Calculations on single-layer GaS stacked on polar single-layer Ga2S3 with the α-In2Se3 structure ((1×1)/(1×1) cell, lattice mismatch taken up by the polar layer, its dipole and fourfold-coordinated side facing GaS) with optB86b-vdW (remark: not checked against measurements) yield a calculated electronic band gap of 1.50 eV.
With BEEF-vdW on rescaled rev-vdW-DF2 geometries, we obtain for the Si-terminated Mo3Si(110) surface with one Si atom at 3.2 Å depth replaced by F (remark: the same calculation in rev-vdW-DF2 missed its lab check on pure metals) a substitution energy of F for Si (F referenced to gas-phase HF minus ½ H2, Si to solid Si) of 4.95 eV.
With PBE0-D3(BJ)//ωB97X-D3(BJ), we obtain for gaseous Sb(OMe)3 (name: trimethoxoantimony) (remark: not checked against measurements) a first vertical ionization energy of 9.45 eV, an adiabatic ionisation potential (AIP) of 8.96 eV, an adiabatic electron affinity (AEA) of 0.29 eV and a negative-ion vertical detachment energy of 2.00 eV.
Calculations on an additional rhodium atom in the amorphous MoN matrix (largest-void insertion with ionic relaxation, mean of the per-site values) with PBEsol on r2SCAN geometries (remark: not checked against measurements; a learned potential made the glass; the glass settled further at some sites) yield an E_sol (ref. bulk Rh) of 0.61 eV.
With DFT (r2SCAN), we obtain for O-vacancy defect near the interface between Si2N2O and Si(001) (site with 2 bonded Si neighbours, 0.1 Å into Si from interface 2) (remark: one site in one model; shallow levels aren't counted) a most stable charge state over the full Si bandgap of 0.00 e.
Calculations on the band of the rock of SiH2 bonded to C and Ge (mixed with the rock of CH3 bonded to Si; one mode per cell) at the reacting site after the step SiH3CH3(g) → SiH2CH3* + H* (at the two atoms of one dimer (bare Ge and bare Ge)) on otherwise H-terminated Si(001)-2×1 (cell area 2.4 nm²) with r2SCAN+rVV10 (remark: the product may have lower forms) yield a vibrational frequency in the harmonic approximation of 437 cm-1 and a harmonic frequency of the deuterated isotopologue (D replacing H) of 326 cm-1.
Calculations on oxygen interstitial defect in a-In-Ga-O, In/Ga = 2/1 (site forming a peroxide in charge state 0, one O bonded to Ga (1.86 Å) and In (2.17 Å), the other to two In (2.22 and 2.52 Å)) with hybrid DFT (HSE06) (remark: a learned potential made the glass; not checked against measurements, and a related check on crystals missed; a single hole may be bound too weakly; one site in one model; includes a lasting rearrangement of the glass; a lower form of another sort isn't counted) yield a (1-/0) level's depth below the conduction band minimum of 0.31 eV, a (2-/1-) level's depth below the conduction band minimum of 1.64 eV, a (1-/0) level relative to the valence band maximum of 2.01 eV and a (2-/1-) level relative to the valence band maximum of 0.68 eV.
Calculations on the yttrium–carbon complex (Y_Hf–C_O) in monoclinic hafnium oxide (charge +3, at a 3-fold site of O, C1 symmetry, local vibrational mode: the highest of 2, mainly a stretch of O-C) with HSE06 at r2SCAN's lattice (remark: its lab check passed, but had no case like this) yield a vibrational frequency in the harmonic approximation of 1449 cm-1.
Calculations on a Zn atom (bonded to 4 O at 1.96 to 2.10 Å) in amorphous Ga-Zn-O with Ga:Zn = 1:1 (pristine, quenched model 2) with r2SCAN with semicore states (remark: such values missed their lab check; a learned potential made the glass) yield a ⁶⁷Zn NQCC (C_Q) of 15.9 MHz.
With B2GP-PLYP-D3(BJ)//ωB97X-D3(BJ), we obtain for the gas-phase dissociation Mg(NH2)(OiPr) → Mg(NH2) + OiPr (remark: not checked against measurements) a bond dissociation energy at 0 K of 4.19 eV.
Calculations on a Zn atom (bonded to 4 O; 2.39 Å from the defect) at interstitial H (charge -1; as a hydroxyl; nearest metals Zn at 2.4 Å, Zn at 2.6 Å, Zn at 2.7 Å, Zn at 2.7 Å and Zn at 2.9 Å) in amorphous In-Zn-O with In:Zn = 1:1 with DFT (r2SCAN) (remark: such values missed their lab check; a learned potential made the glass; it may ionize in a larger cell; metals trap two of the electrons, and in HSE06 such forms are almost never as stable as charge +1; includes a lasting rearrangement of the glass) yield a ⁶⁷Zn NQCC (C_Q) of 17.7 MHz and an asymmetry parameter of the nuclear quadrupole interaction of 0.58.
Calculations on the (32-52) twin grain boundary in WC-structure MoP with RPBE (remark: not checked against measurements) yield a work of separation (W_sep) of 2.72 J m-2.